Calculated properties

RPBE on r2SCAN geometries gives Os_i migration in TiSi2 (titanium silicide) (space group #70) (axes a < b < c) (remark: not checked against measurements) a migration barrier (along [110]) of 0.48 eV, a migration barrier (in all three dimensions) of 0.56 eV and a solution energy at the highest saddle (against bulk Os) of 3.19 eV. DD-r2SCAN gives Cr incorporated on the Si sublattice in 3C-SiC (space group #216) (net spin 1 μB at charge +1 and 2 μB at charge 0) (remark: such barriers missed their lab check, and real ones can be far lower) a classical capture barrier from the configuration-coordinate curves (hole capture at charge 0) of 0.01 eV and a Marcus capture barrier (hole capture at charge 0) of 0.01 eV. G0W0@ωB97X-D3(BJ)//ωB97X-D3(BJ) gives gaseous ZrS2 (name: zirconium disulfide) (remark: not checked against measurements) a binding energy of occupied level 7 (counted from the highest, with levels of like energy grouped) of 19.4 eV and a binding energy of occupied level 8 (counted from the highest, with levels of like energy grouped) of 37.3 eV. LAK on r2SCAN geometries gives an H atom (neighbours Ga at 1.64 Å (which has 3 O), Zn at 1.82 Å (3 O); nearest O at 2.72 and 2.81 Å) at interstitial H (charge -1; as H on metal; nearest metals Ga at 1.6 Å, Zn at 1.8 Å, Zn at 3.0 Å, Ga at 3.4 Å and Ga at 3.4 Å) in amorphous Ga-Zn-O with Ga:Zn = 2:1 (remark: such values missed their lab check, which had only other elements; a learned potential made the glass; usually not the lowest form at this charge) a quadrupole coupling C_Q of ²H of 0.073 MHz and a field-gradient asymmetry η of 0.19.